Simulation summary

pristine monoclinic HfO2(001), etch step *HfBr2 + HBr(g) → *HfBr2-Br + H (on 1 O) (HBr splitting its H-Br bond; once the site has reacted with 2 HBr), periodic surface cell, 1.06 nm² in area / rev-vdW-DF2//r2SCAN+rVV10 (remark: not checked against measurements; the surface is metastable, as it has a lower form) / pre-reaction adsorption energy, negative for a bound state: -0.26 eV
cubic Mo [Im-3m], C-C pair (interstitial C), supercell of 108 sites, d(C–C) = 1.48 Å, no host neighbors in common, CN(C–Mo) = 4 each / RPBE on rescaled r2SCAN geometries (remark: not checked against measurements; the interaction reaches far, so further shells and periodic images may matter) / pair binding energy (positive when binding is favorable): -1.695 eV